{"formula": "monoclinic CoRuCu₁₆", "sg": "C2/m", "xc": "PBEsol+DMFT", "largest long-lived d-shell local moment in the paramagnetic state [μB]": 1.466, "highest instantaneous on-site magnetic moment of the d electrons [μB]": 1.753, "m*/m_band": 3.447}
{"formula": "Ba3NbFe2S9", "sg": "P-3m1", "xc": "PBEsol+DMFT", "largest long-lived d-shell local moment in the paramagnetic state [μB]": 2.872, "highest instantaneous on-site magnetic moment of the d electrons [μB]": 3.061}
{"formula": "Ba4CuAgAu2O8", "sg": "I4/mmm", "case": "at 5 GPa", "xc": "PBEsol+DMFT", "largest long-lived d-shell local moment in the paramagnetic state [μB]": 0.047, "highest instantaneous on-site magnetic moment of the d electrons [μB]": 0.783, "m*/m_band": 1.011}
{"formula": "cubic ErZrCo₂", "sg": "Fm3̄m", "xc": "PBEsol+DMFT", "largest long-lived d-shell local moment in the paramagnetic state [μB]": 0.394, "highest instantaneous on-site magnetic moment of the d electrons [μB]": 1.470, "m*/m_band": 1.654}
{"formula": "cubic Cu₄As₆N₁₂O", "sg": "I4̄3m", "case": "pressure: 6 GPa", "xc": "PBEsol+DMFT", "largest long-lived d-shell local moment in the paramagnetic state [μB]": 0.907, "highest instantaneous on-site magnetic moment of the d electrons [μB]": 0.967}
{"formula": "tetragonal W₂FeB₂", "sg": "P4/mbm", "xc": "PBEsol+DMFT", "largest long-lived d-shell local moment in the paramagnetic state [μB]": 1.381, "highest instantaneous on-site magnetic moment of the d electrons [μB]": 2.068}
{"formula": "1T-vanadium disulfide", "xc": "PBEsol+DMFT", "largest long-lived d-shell local moment in the paramagnetic state [μB]": 0.365, "highest instantaneous on-site magnetic moment of the d electrons [μB]": 1.807, "m*/m_band": 1.367}
{"formula": "tetragonal FeCo₇", "sg": "P4/mmm", "xc": "PBEsol+DMFT", "largest long-lived d-shell local moment in the paramagnetic state [μB]": 1.913, "highest instantaneous on-site magnetic moment of the d electrons [μB]": 2.443}
{"formula": "orthorhombic NiSeO₃ (nickel selenite)", "sg": "Pnma", "case": "biaxial ε∥ = -3%, (001) plane", "xc": "PBEsol+DMFT", "remark": "not the ground state", "largest long-lived d-shell local moment in the paramagnetic state [μB]": 1.882, "highest instantaneous on-site magnetic moment of the d electrons [μB]": 1.915}
{"formula": "Zr2CrAg", "sg": "P4/mmm", "case": "-2% biaxial strain in the (001) plane", "xc": "PBEsol+DMFT", "largest long-lived d-shell local moment in the paramagnetic state [μB]": 0.582, "highest instantaneous on-site magnetic moment of the d electrons [μB]": 2.026, "m*/m_band": 1.272}
{"formula": "cubic Y₂Mo₂O₇", "sg": "Fd3̄m", "case": "[001] axis strained by +1.6%, remaining dimensions unchanged", "xc": "PBEsol+DMFT", "largest long-lived d-shell local moment in the paramagnetic state [μB]": 1.702, "highest instantaneous on-site magnetic moment of the d electrons [μB]": 2.159, "m*/m_band": 4.756}
{"formula": "tetragonal Lu₃Ru₂Al", "sg": "P4/mmm", "case": "(001)-plane biaxial strain: -3.6%, cell clamped out of plane", "xc": "PBEsol+DMFT", "largest long-lived d-shell local moment in the paramagnetic state [μB]": 0.028, "highest instantaneous on-site magnetic moment of the d electrons [μB]": 1.433, "m*/m_band": 1.047}
{"formula": "TiNb2Mo3", "sg": "Cmmm", "case": "+0.75% biaxial strain in the (010) plane", "xc": "PBEsol+DMFT", "largest long-lived d-shell local moment in the paramagnetic state [μB]": 0.138, "highest instantaneous on-site magnetic moment of the d electrons [μB]": 1.769, "m*/m_band": 1.126}
{"formula": "MnCo7", "sg": "Fm-3m", "xc": "PBEsol+DMFT", "largest long-lived d-shell local moment in the paramagnetic state [μB]": 2.319, "highest instantaneous on-site magnetic moment of the d electrons [μB]": 2.891}
{"formula": "tetragonal Zr₂VAu", "sg": "P4/mmm", "xc": "PBEsol+DMFT", "largest long-lived d-shell local moment in the paramagnetic state [μB]": 1.018, "highest instantaneous on-site magnetic moment of the d electrons [μB]": 2.126, "m*/m_band": 1.589}
{"formula": "tetragonal Ti₃Ru₂Ir", "sg": "I4/mmm", "case": "biaxial ε∥ = +1.2%, (001) plane", "xc": "PBEsol+DMFT", "largest long-lived d-shell local moment in the paramagnetic state [μB]": 0.132, "highest instantaneous on-site magnetic moment of the d electrons [μB]": 1.566, "m*/m_band": 1.142}